With r2SCAN, we obtain for MgBeS$_2$ (space group I$\bar{4}$2d, no. 122) a highest phonon frequency of 590 cm-1, a highest longitudinal phonon frequency at gamma of 590 cm-1, a mean phonon frequency of 316 cm-1, a Debye temperature of the mean phonon frequency of 606 K, a widest phonon gap of 67 cm-1 and a zero point energy of 58.8 meV/atom.
Calculations on CoPt3 (space group Pm-3m) with r2SCAN yield a highest phonon frequency of 221 cm-1, a mean phonon frequency of 136 cm-1, a Debye temperature of the mean phonon frequency of 262 K, a widest phonon gap of 0 cm-1, a zero point energy of 25.4 meV/atom and an isochoric specific heat at 298 K of 0.149 J/(g K).
With r2SCAN, we obtain for KNO$_3$ phase IV (space group Pnma, no. 62) a highest phonon frequency of 1486 cm-1, a highest longitudinal phonon frequency at gamma of 1486 cm-1, a mean phonon frequency of 486 cm-1, a Debye temperature of the mean phonon frequency of 932 K, a widest phonon gap of 514 cm-1 and a zero point energy of 90.3 meV/atom.
With r2SCAN+U, we obtain for MgMnInO$_4$ (space group P4$_1$22, no. 91) a highest phonon frequency of 699 cm-1, a mean phonon frequency of 364 cm-1, a Debye temperature of the mean phonon frequency of 699 K, a widest phonon gap of 0 cm-1, a zero point energy of 67.7 meV/atom and an isochoric specific heat at 298 K of 0.515 J/(g K).
Calculations on CaGe4O9 (space group C2) with r2SCAN yield a highest phonon frequency of 939 cm-1, a highest longitudinal phonon frequency at gamma of 937 cm-1, a mean phonon frequency of 414 cm-1, a Debye temperature of the mean phonon frequency of 794 K, a widest phonon gap of 82 cm-1 and a zero point energy of 77.0 meV/atom.
Calculations on YCuSeS (space group P3m1, no. 156) with r2SCAN yield a highest phonon frequency of 345 cm-1, a highest longitudinal phonon frequency at gamma of 345 cm-1, a mean phonon frequency of 162 cm-1, a Debye temperature of the mean phonon frequency of 311 K, a widest phonon gap of 30 cm-1 and a zero point energy of 30.2 meV/atom.
With r2SCAN, we obtain for perite PbBiO$_2$Cl a highest phonon frequency of 561 cm-1, a highest longitudinal phonon frequency at gamma of 561 cm-1, a mean phonon frequency of 208 cm-1, a Debye temperature of the mean phonon frequency of 399 K, a widest phonon gap of 7 cm-1 and a zero point energy of 38.7 meV/atom.
With r2SCAN+U, we obtain for Rb$_2$CrF$_5$ (space group Pnma, no. 62) a highest phonon frequency of 602 cm-1, a highest longitudinal phonon frequency at gamma of 602 cm-1, a mean phonon frequency of 238 cm-1, a Debye temperature of the mean phonon frequency of 456 K, a widest phonon gap of 111 cm-1 and a zero point energy of 44.2 meV/atom.
Calculations on BaIrIn$_2$ (space group Cmcm, no. 63) with r2SCAN yield a highest phonon frequency of 161 cm-1, a mean phonon frequency of 97 cm-1, a Debye temperature of the mean phonon frequency of 186 K, a widest phonon gap of 0 cm-1, a zero point energy of 18.1 meV/atom and an isochoric specific heat at 298 K of 0.175 J/(g K).
Calculations on DyMoO$_4$F (space group P2$_1$/c, no. 14) with r2SCAN yield a highest phonon frequency of 996 cm-1, a highest longitudinal phonon frequency at gamma of 996 cm-1, a mean phonon frequency of 359 cm-1, a Debye temperature of the mean phonon frequency of 689 K, a widest phonon gap of 240 cm-1 and a zero point energy of 66.8 meV/atom.
Calculations on CdZnTe$_2$ (space group R3m, no. 160) with r2SCAN+rVV10 yield a highest phonon frequency of 195 cm-1, a highest longitudinal phonon frequency at gamma of 195 cm-1, a mean phonon frequency of 113 cm-1, a Debye temperature of the mean phonon frequency of 216 K, a widest phonon gap of 0 cm-1 and a zero point energy of 21.0 meV/atom.
With r2SCAN, we obtain for NiTi$_2$S$_4$ (space group C2/m, no. 12) a highest phonon frequency of 399 cm-1, a mean phonon frequency of 233 cm-1, a Debye temperature of the mean phonon frequency of 447 K, a widest phonon gap of 28 cm-1, a zero point energy of 43.4 meV/atom and an isochoric specific heat at 298 K of 0.550 J/(g K).
Calculations on Au2InSbSe4 (space group P1) with r2SCAN+rVV10 yield a highest phonon frequency of 244 cm-1, a highest longitudinal phonon frequency at gamma of 244 cm-1, a mean phonon frequency of 116 cm-1, a Debye temperature of the mean phonon frequency of 223 K, a widest phonon gap of 40 cm-1 and a zero point energy of 21.6 meV/atom.
Calculations on Ba$_2$Cd$_2$O$_2$TeSe (space group P3m1, no. 156) with r2SCAN+rVV10 yield a highest phonon frequency of 510 cm-1, a mean phonon frequency of 160 cm-1, a Debye temperature of the mean phonon frequency of 307 K, a widest phonon gap of 102 cm-1, a zero point energy of 29.8 meV/atom and an isochoric specific heat at 298 K of 0.252 J/(g K).
With r2SCAN, we obtain for RbEu(SO$_4$)$_2$ (space group C2/c, no. 15) a highest phonon frequency of 1211 cm-1, a highest longitudinal phonon frequency at gamma of 1211 cm-1, a mean phonon frequency of 463 cm-1, a Debye temperature of the mean phonon frequency of 889 K, a widest phonon gap of 328 cm-1 and a zero point energy of 86.2 meV/atom.
With r2SCAN, we obtain for NaPO$_3$ (space group P$\bar{1}$, no. 2) a highest phonon frequency of 1346 cm-1, a highest longitudinal phonon frequency at gamma of 1345 cm-1, a mean phonon frequency of 477 cm-1, a Debye temperature of the mean phonon frequency of 915 K, a widest phonon gap of 101 cm-1 and a zero point energy of 88.7 meV/atom.